Simulation summary

scalar-relativistic MP2 predicts that an isolated system of one neutral tin atom and one neutral thallium atom (lowest-energy electronic solution found, classical scattering integral over the repulsive part of the pair potential, energy as ECM) (remark: not checked against measurements) has a momentum-transfer cross section (at 100 eV) of 5.85 Å² and a momentum-transfer cross section (at 300 eV) of 3.91 Å².

scalar-relativistic MP2 gives an isolated pair of neutral Zn and Ge atoms (lowest electronic state found, classical scattering by the repulsive part of the potential, by centre-of-mass energy) (remark: not checked against measurements) a momentum-transfer cross section (at 100 eV) of 3.63 Å² and a momentum-transfer cross section (at 300 eV) of 2.33 Å².

scalar-relativistic MP2 predicts that an isolated system of one neutral cadmium atom and one neutral bismuth atom (lowest-energy electronic solution found, classical scattering integral over the repulsive part of the pair potential, energy as ECM) (remark: not checked against measurements) has a momentum-transfer cross section (at 100 eV) of 5.87 Å² and a momentum-transfer cross section (at 300 eV) of 3.91 Å².

scalar-relativistic r²SCAN gives an isolated system of one neutral boron atom and one neutral germanium atom (lowest-energy electronic solution found, classical scattering integral over the repulsive part of the pair potential, energy as ECM) (remark: not checked against measurements) a momentum-transfer cross section (at 100 eV) of 2.06 Å², a momentum-transfer cross section (at 300 eV) of 1.10 Å², a momentum-transfer cross section (at 1000 eV) of 0.501 Å² and a momentum-transfer cross section (at 3000 eV) of 0.199 Å².

scalar-relativistic PBE0 gives an isolated system of one neutral vanadium atom and one neutral tellurium atom (lowest-energy electronic solution found, classical scattering integral over the repulsive part of the pair potential, energy as ECM) (remark: not checked against measurements) a momentum-transfer cross section (at 100 eV) of 4.68 Å², a momentum-transfer cross section (at 300 eV) of 2.87 Å², a momentum-transfer cross section (at 1000 eV) of 1.47 Å² and a momentum-transfer cross section (at 3000 eV) of 0.761 Å².

scalar-relativistic MP2 gives an isolated system of one neutral phosphorus atom and one neutral indium atom (lowest-energy electronic solution found, classical scattering integral over the repulsive part of the pair potential, energy as ECM) (remark: not checked against measurements) a momentum-transfer cross section (at 100 eV) of 3.85 Å², a momentum-transfer cross section (at 300 eV) of 2.37 Å², a momentum-transfer cross section (at 1000 eV) of 1.25 Å² and a momentum-transfer cross section (at 3000 eV) of 0.600 Å².

scalar-relativistic LDA predicts that an isolated system of one neutral boron atom and one neutral bismuth atom (lowest-energy electronic solution found, classical scattering integral over the repulsive part of the pair potential, energy as ECM) (remark: not checked against measurements) has a momentum-transfer cross section (at 100 eV) of 2.89 Å², a momentum-transfer cross section (at 300 eV) of 1.67 Å², a momentum-transfer cross section (at 1000 eV) of 0.809 Å² and a momentum-transfer cross section (at 3000 eV) of 0.365 Å².

scalar-relativistic MP2 predicts that an isolated system of one neutral lanthanum atom and one neutral bismuth atom (lowest-energy electronic solution found, classical scattering integral over the repulsive part of the pair potential, energy as ECM) (remark: not checked against measurements) has a momentum-transfer cross section (at 100 eV) of 6.74 Å², a momentum-transfer cross section (at 300 eV) of 4.24 Å², a momentum-transfer cross section (at 1000 eV) of 2.40 Å² and a momentum-transfer cross section (at 3000 eV) of 1.34 Å².